* α-tellurium dioxide (P41212), Ga_Te: the study of a defect (r²SCAN, along one configuration coordinate) full width at half maximum of the defect emission at 300 K 0.64 eV, Huang–Rhys parameter S of the defect center 25.5
* CdZn4TeSe4 (Imm2): r²SCAN compression modulus 58 GPa
* AgTi4C3 (P63/mmc), dilute Cu dopant: r²SCAN Cu solution enthalpy 0.41 eV, solution enthalpy ΔH_sol of Cu at the solid solubility limit 0.44 eV, Cu solute misfit volume ΔV -3.5 Å3, solution enthalpy difference (at saturation minus from the element) 0.04 eV
* ScRbO2 (P63/mmc): HSE06 calculated minimum direct energy gap 5.56 eV, calculated fundamental gap including spin–orbit effects 5.08 eV
* Gd3AsS2 (P-3m1): r²SCAN+rVV10 density 7.42 g/cc, decomposition energy (negative if stable) 7 meV atom⁻¹, cohesion energy 5.82 eV/atom, DOS at E_F 0.37 per eV per atom
* Pb5ZrTi4O15 (Cmm2): HSE06 calculated fundamental gap including spin–orbit effects 3.11 eV
* Mg2YO3 (Immm): r²SCAN density 4.56 g/cc, decomposition energy (negative if stable) 344 meV atom⁻¹, cohesion energy 5.43 eV/atom, DOS at E_F 0.12 per eV per atom
* Sn3Rb (P63/mmc): r²SCAN+rVV10 mean atomic volume 34.9 Å³/atom
* silicon monoselenide (Pnma), (101) surface: r²SCAN+D4 ionization potential (IP) 4.32 eV
* ScTeSe (Cmcm): r²SCAN+rVV10 mean atomic volume 26.6 Å³/atom
* Nb2Mn2Zn2O9 (P-3c1): a search for hops corrected in HSE06 (with a learned potential, which alone relaxed some or all structures) lowest barrier to long-range interstitial H migration with the HSE06 hybrid functional 0.573 eV
* Al2S3 (Cc), (100) surface: r²SCAN E_surf 0.56 J/m2